crystal & symmetry & theory & result \\
\hline
FrCrTe2 & R-3m, rhombohedral & r2SCAN & elastic tensor component C$_{44}$ 20.93 GPa; maximum site-projected spin moment 3.430 Bohr magnetons; Hill-averaged Poisson ratio 0.244; longitudinal sound speed in the polycrystalline material 3.070 km s⁻¹; polycrystalline shear wave velocity 1.787 km s⁻¹; Debye temperature derived from elastic moduli 182.6 K \\
RuPt$_{2}$Ni$_{2}$Al$_{5}$ & No. 99 & PET-OMat-S (machine-learned potential) & elastic tensor component C$_{44}$ 94.61 GPa; Hill-averaged Poisson ratio 0.337; longitudinal sound speed in the polycrystalline material 5.304 km s⁻¹; polycrystalline shear wave velocity 2.631 km s⁻¹; Debye temperature derived from elastic moduli 369.9 K \\